DFT results

- Ga2CrO5 in Cmcm: PBE+U maximum site-projected spin moment 2.130 μB